DFT results

Within HSE, NaSrVF6 (space group P312, No. 149) (remark: doubtful) is found to have a calculated maximum gap around the Fermi energy of 3.724 eV.
Ti4VIr3 (space group I4/mmm, No. 139) was studied in r²SCAN, where its volume equals 14.7 Å3/atom.